Calculated properties

Task: estimate the PET-MAD-S 1.6 (machine-learned potential) result for Hf2GeAs3 (P-4m2).
Answer: second-order elastic constant C44 46.34 GPa, Poisson's ratio (Voigt–Reuss–Hill average) 0.249, isotropic aggregate V_P 4.363 km s⁻¹, isotropic aggregate V_S 2.523 km s⁻¹ and θ_D from the mean sound velocity 313.8 K